Calculated properties

crystal; space group; functional; atomic volume [A^3/atom]
TiMoN2; R-3m; r2SCAN; 10